Calculated properties

With optB88-vdW//rev-vdW-DF2, we obtain for the elementary step SiFI2* → SiI2* + F* at the Si/Ti-terminated (0001) surface of Ti5Si3 (remark: not checked against measurements; the program warned about an electronic state) a ΔE_rxn (species adsorbed separately) of -1.24 eV.

Calculations on an unsupported MgO(100) film (NaCl structure, Fm-3m, 7 cation layers) (1 Be_Mg in a bare 3×3 cell of 79 Å², dopants in the first subsurface cation layer) with r²SCAN+rVV10 (remark: this method missed its lab check) yield a Be segregation energy relative to the film centre, negative when favourable of -0.084 eV per Be.

Calculations on decomposition of adsorbed (CH3)2NNH2 to adsorbed N(CH3)2 and adsorbed NH2 on Ru(0001) with 5.9 preadsorbed Cl atoms per nm² (surface cell area 1.02 nm²) with rev-vdW-DF2 (remark: this method missed its lab check on clean surfaces' barriers) yield an ETS − EIS, with the adsorbed reactant as initial state of 0.59 eV and an ETS(covered) − ETS(clean), both relative to the gas phase of 0.65 eV.

With r²SCAN on PBEsol geometries, we obtain for amorphous-phase W72B18N10 (formed by rapid cooling of the melt) (remark: a learned potential made the glass) an electronic DOS N(εF) per atom of 0.47 states/(eV atom).

With r²SCAN+rVV10, we obtain for aniline adsorbed on fluorinated MgO(111), with 13.1 bridging F per nm² (coverage 1.09 per nm², intact) a substrate deformation energy E_def,sub of 0.02 eV, a ΔE_def of the adsorbate of 0.00 eV, an interaction term of the adsorption energy, with adsorbate and surface in their deformed geometries of -0.52 eV and a nonlocal vdW term of the adsorption energy of -0.34 eV.

Calculations on an O atom (neighbours Zn at 1.95 Å (which has 4 O), Zn at 1.98 Å (4 O), In at 2.13 Å (5 O), Zn at 2.21 Å (4 O); 2.35 Å from the defect) at an O vacancy (charge +2; the missing O was bonded to 2 In and 2 Zn; nearest metals In at 2.2 Å, Zn at 2.5 Å, Zn at 2.5 Å, Zn at 2.9 Å and Zn at 3.2 Å) in amorphous indium gallium zinc oxide with an atomic ratio of In:Ga:Zn = 5:1:6 with HSE06 on r²SCAN geometries (remark: such values missed their lab check; a learned potential made the glass; includes a lasting rearrangement of the glass) yield an oxygen-17 quadrupolar coupling C_Q of 2.22 MHz and an EFG asymmetry parameter η of 0.65.

Calculations on a wurtzite AlN(0001) film sandwiched between two Pt(111) electrodes under short-circuit boundary conditions (8 cation planes thick, fcc Pt strained to fit the film, abrupt single-domain model, with 1/3 N added for each outermost cation at its top interface, polarized away from the top interface, planes counted from the interface that the polarization points away from) with r²SCAN+rVV10 (remark: not checked against measurements; an electrode reconstructed) yield a layer-projected DOS at the Fermi energy, cation layer 1 of 0.0048 per eV per cation, a layer-projected DOS at the Fermi energy, cation layer 2 of 0.00076 per eV per cation, a layer-projected DOS at the Fermi energy, cation layer 3 of 6.8e-05 per eV per cation, a layer-projected DOS at the Fermi energy, cation layer 4 of 1.6e-05 per eV per cation, a layer-projected DOS at the Fermi energy, cation layer 5 of 5.9e-05 per eV per cation and a layer-projected DOS at the Fermi energy, cation layer 6 of 0.00042 per eV per cation.

Calculations on vacancy-mediated Nb diffusion in Pd2Si (palladium silicide) [No. 189] (Pd sublattice, paired with V_Pd, rich limits at the elemental references or the onset of spontaneous vacancy formation, other compounds not considered) with PBEsol on r²SCAN geometries (remark: the same calculation in r2SCAN missed its lab check; diffusion in real samples may be far faster) yield a diffusion activation energy at the equilibrium vacancy concentration under Pd-rich conditions of 3.47 eV and a diffusion activation energy at the equilibrium vacancy concentration under Si-rich conditions of 2.32 eV.

With RPBE on rescaled r²SCAN geometries, we obtain for a free-standing [001] nanowire (d = 0.95 nm) of TiSi2 (titanium silicide) [No. 63] (18-atom Ti6Si12 repeat unit, axial transport at 300 K) (remark: not checked against measurements; its moments gain little, and may vanish with more k-points) a Sharvin conductance at a Fermi-level offset of -0.2 eV of 6.09 G₀, a Sharvin conductance at a Fermi-level offset of -0.1 eV of 4.87 G₀, a Sharvin conductance at a Fermi-level offset of +0.1 eV of 2.48 G₀ and a Sharvin conductance at a Fermi-level offset of +0.2 eV of 4.55 G₀.

With rev-vdW-DF2, we obtain for Ni(Me-amd)2 adsorbed on Ni/Si-terminated NiSi(111) precovered with 2.6 N(CH3)2 per nm² (1.54 nm² cell, Me-amd: N,N'-dimethylacetamidinate) (remark: the surface itself rearranges; a bond is so stretched that an adsorbate may be little more than its pieces; the layer rearranges into a higher form than its reference, and a lower one may exist) an intra-adsorbate Ni–N bond length of 1.90 Å.

Calculations on Ge_B-doped cubic BN (F-43m) at 1.56% B-site occupancy (1.3×10^21 cm^-3) (periodic neutral impurities, r2SCAN lattice of the undoped host, spin-orbit coupling neglected) with LAK on r²SCAN geometries (remark: not checked against measurements) yield a band velocity at the Fermi surface normalized to the undoped band's (corrected for the dopant array's band folding) of 0.99, a Fermi-surface spectral weight of the unfolded band of 97 %, a fraction of the band's weight on germanium at the Fermi surface of 6.6 % and a percentage contribution of the replaced atom to the undoped band at the Fermi level of 1.0 %.

With r²SCAN+rVV10, we obtain for the reaction Si-O + H2 → Si-H + H-O of one molecule with one Si-O bond in Zn2SiO4 in the amorphous state (one 1.6 Å bond selected for a low-lying TS, attacked Si [4 O], leaving O [1 Si, 1 Zn], angle 109° to the bond, reactant complex) (remark: a learned potential made the glass) a r(Si_attacked–O_leaving) of 1.60 Å, a Si–H distance (attacked atom to the molecule's attacking atom) of 3.48 Å, a H···H distance (attacking atom of the molecule to transferred atom) of 0.78 Å and a distance d(O–H) between the leaving and transferred atoms of 1.81 Å.

With HSE06 on r²SCAN geometries, we obtain for an In atom (bonded to 5 O and 1 H; to 6 O without the defect; 2.07 Å from the defect) at an O vacancy holding two H (charge 0; as two H on metals; the missing O was bonded to 2 In, 1 Ga and 1 Zn; nearest metals In at 2.0 Å, Ga at 2.3 Å, Zn at 2.6 Å, In at 2.6 Å and Zn at 3.5 Å) in amorphous InGaZnO4 of low density (4.75 g/cm³) (remark: such values missed their lab check, which had only other elements; a learned potential made the glass; includes a lasting rearrangement of the glass) a ¹¹⁵In quadrupole coupling C_Q (eQV_zz/h) of 194 MHz.

With r²SCAN with semicore states, we obtain for an O atom (bonded to 2 In and 1 Ga at 1.83 to 2.14 Å) in amorphous indium gallium zinc oxide with an atomic ratio of In:Ga:Zn = 3:2:1 (pristine, quenched model 6) (remark: such values missed their lab check; a learned potential made the glass) an oxygen-17 quadrupolar coupling C_Q of 4.82 MHz.

Calculations on a C atom (in C2F3O2; bonded to 2 O and C) of reacted CF3COOH (split into C2F3O2 (on Hf) and H (on O)) on bare monoclinic HfO2(-111) (coverage 0.76 per nm²) with HSE06 ΔSCF on r²SCAN+rVV10 geometries (remark: not checked against measurements; other products may be lower; less sure, as electrons probably drifted into a level that the hole pulls down) yield a C 1s XPS chemical shift referenced to the C atom bonded to C and 2 O in the free CF3COOH molecule of -1.99 eV.

Calculations on the gas-phase dissociative ionization e⁻ + Sc(NMe2)2(OH) → Sc(NMe2)(OH)⁺ + NMe2 + 2 e⁻ with ωB97M-V//ωB97X-D3(BJ) (remark: not checked against measurements) yield a 0 K thermochemical threshold energy of 9.25 eV.

Calculations on a C atom (in C4H10AlO; bonded to 3 H and C) of reacted AlMe2(OiPr) (split into C4H10AlO (on Cu and O) and CH3 (on O)) on clean Cu2O(111) (coverage 0.81 × 10¹⁴ cm⁻²) with PBEsol ΔSCF on r²SCAN+rVV10 geometries (remark: not checked against measurements; another termination may be more stable; the surface is metastable, as it has a lower form; includes a rearrangement of the slab; other products may be lower) yield a C 1s binding energy minus that of C bonded to 3 H and one C in gaseous AlMe2(OiPr) of -0.23 eV.

Calculations on the band of the antisymmetric Mo-O stretch of O bonded to Mo (one mode per cell) at the reacting site before the step O-H* + O-MoO2Cl* → (O)2MoO2* + HCl (earlier: MoO2Cl2 binds at O-H and loses Cl as HCl) on Si(100)-(2×1):H,OH (one of each per dimer, OH at the same end of every dimer in a row) (cell area 1.2 nm²) with rev-vdW-DF2 (remark: not checked against measurements) yield an infrared intensity per cell for polarization perpendicular to the surface of 36 km/mol.

With PW6B95-D3(BJ)//ωB97X-D3(BJ), we obtain for the vapor-phase oxidative addition (OA) step Ir(CH2CHCH2)(CO)3 + HI → IrH(CH2CHCH2)I(CO)3 (remark: the same calculation in ωB97M-V missed its lab check on transition metals' reaction enthalpies; the path may end in a higher isomer of the product) an enthalpy change from reactants to products at 298 K of -62.6 kJ/mol.

Calculations on a C atom (bonded to 3 H and C; 1.9 Å above the adsorbate-free surface's top heavy atom; one of 2 alike) of intact adsorbed SiH3(NiPr2) on β-Si3N4 (0001) surface without adsorbates (coverage 0.67 × 10¹⁴ cm⁻²) with r²SCAN ΔSCF on r²SCAN+rVV10 geometries (remark: its lab check passed, but had no case like this; the surface is metastable, as it has a lower form; at best metastable, as a reacted form is lower) yield an EB(C 1s) (adsorbate-free surface E_vac = 0, calibrated to one experimental line) of 290.99 eV.

Calculations on an ordered monolayer of the phosphonic acid C6H7O3P (R-PO(OH)2 → RPO3* + H2, R = phenyl) on bare Au(111) (3.92 molecules per nm², 2 per cell) with BEEF-vdW on rev-vdW-DF2 geometries (remark: this kind of calculation missed its lab check; such changes were mostly too negative; without the herringbone reconstruction) yield a ΔΦ of 0.10 eV.

Calculations on dissociation of adsorbed WCl6 into WCl5* and Cl* on Si-terminated WSi2(112) (tetragonal phase) bearing 3.2 N(CH3)2 per nm² (surface cell area 1.24 nm²) with harmonic transition-state theory on r²SCAN+rVV10//rev-vdW-DF2 (remark: the same calculation in rev-vdW-DF2 missed its lab check on clean surfaces' barriers; it may split as it lands; may be too fast, as any rise to the separated fragments isn't counted) yield a log10 of the forward rate constant in s⁻¹ at 200 °C of 12.0, a log10 of the forward rate constant in s⁻¹ at 300 °C of 12.1 and a log10 of the forward rate constant in s⁻¹ at 400 °C of 12.1.

Calculations on initially bare Ag(111), after adsorbing 6.9 F per nm² (0.86 nm² cell) with r²SCAN+rVV10 yield a number of broken back bonds per cell of 0.

With PBE0-D3(BJ)//ωB97X-D3(BJ), we obtain for gaseous Mo(CO) (name: carbonylmolybdenum) (remark: a ground state's spin is unsure) an adiabatic electron affinity Eea of 0.74 eV.

Calculations on As substituting for O in bixbyite In2O3 [No. 206] (M_tot = 1 μ_B at q = +4, M_tot = 0 μ_B at q = +3) with HSE06 hybrid DFT (remark: it has rearranged away from the named sites; one charge is never the lowest (negative U)) yield a (4+/3+) defect level above the top of the valence band of 1.43 eV and a (4+/3+) defect level below the bottom of the conduction band of 1.18 eV.

With r2SCAN meta-GGA, we obtain for MgZnO2, Pmc2₁ phase, with 6.25% of Mg replaced by Ce (1.3 × 10^21 cm^-3) (ordered alloy, periodically repeated neutral dopants, lattice constants fixed at the undoped r2SCAN values, no SOC) (remark: the same calculation in HSE06 missed its lab check; dopant states pin the Fermi level, so the carrier count is an estimate) an electron optical effective mass along a from the rigid bands of the pristine host at equal carrier density of 0.479 m₀, a m*_opt along b (rigid-band model of the undoped host at the same electron density) of 0.498 m₀ and a Drude effective mass in the c direction of the dopant-free host with the same number of electrons in rigid bands of 0.488 m₀.

With optB86b-vdW on r²SCAN geometries, we obtain for vacancy-mediated Ta diffusion in RhSi (rhodium silicide) [No. 62] (replacing rhodium, paired with a rhodium vacancy, b the shortest and c the longest axis) (remark: the same calculation in r2SCAN missed its lab check; may not be converged with the cell's size; an upper bound) an activation energy of diffusion at a fixed vacancy concentration of 2.44 eV.

With HSE06 hybrid DFT, we obtain for V_O in amorphous In-Ga-Sn-O (In:Ga:Sn = 4:1:1 at. ratio) (mean across 4 O positions with 3-fold coordination by In) (remark: a learned potential made the glass; not checked against measurements; the RPA puts such levels lower in energy; leaves out sites that trap nothing; some of its traps are shallow in r2SCAN, and may ionise in a larger cell) a (2+/0) defect level below the bottom of the conduction band of -0.64 eV and a +2/0 charge transition level below the conduction-band edge, without any site change between charge states of -0.51 eV.

Calculations on the reaction O-InMe2* + H → O-InMe* + CH4 (ligand's removal by a hydrogen atom; following O-H* + InMe3 → O-InMe2* + CH4; the grafted In is bonded to one O and one OH of the surface) on hydroxylated α-cristobalite SiO2(101) (single silanols, 4.9 OH/nm²) (1.63 nm² supercell) with HSE06-D3(BJ)//r²SCAN+rVV10 (remark: not checked against measurements; an electron probably moves, or a bond changes, on adsorption; the surface has already gained unpaired spins) yield an adsorption energy prior to reaction (negative values indicate binding) of -0.30 eV.

With r²SCAN+rVV10, we obtain for a shorted capacitor of wurtzite Al0.86B0.14N (0001) between Ti-ended TiN(111) electrodes (8 cation planes thick, ordered alloy with zigzag chains of the rarer cation, rock-salt TiN strained to fit the film, single domain, planes counted from the interface that the polarization points away from) (remark: not checked against measurements; an interface reacted) an average cation Bader charge in cation layer 7 of 2.36 e and an average cation Bader charge in cation layer 8 of 1.49 e.

Calculations on a Ga atom (bonded to 5 O at 1.88 to 2.03 Å) in amorphous oxide of In and Ga in the atomic ratio 3:1 (pristine, quenched model 7) with LAK on r²SCAN geometries (remark: such values missed their lab check; a learned potential made the glass) yield a C_Q (e²qQ/h) of ⁷¹Ga of -20.6 MHz.

Calculations on the homogeneous gas-phase protolytic reaction between SiCl3NH2 and NH3 producing SiCl2(NH2)2 and HCl with transition-state theory with Eckart tunneling on ωB97M-V//ωB97X-D3(BJ) (remark: this method missed its lab check on rates) yield a log10 of the high-pressure-limit rate constant (cm³ molecule⁻¹ s⁻¹) at 100 °C of -19.3, a log10 of the high-pressure-limit rate constant (cm³ molecule⁻¹ s⁻¹) at 200 °C of -18.2, a log10 of the high-pressure-limit rate constant (cm³ molecule⁻¹ s⁻¹) at 300 °C of -17.5 and a log10 of the high-pressure-limit rate constant (cm³ molecule⁻¹ s⁻¹) at 400 °C of -17.0.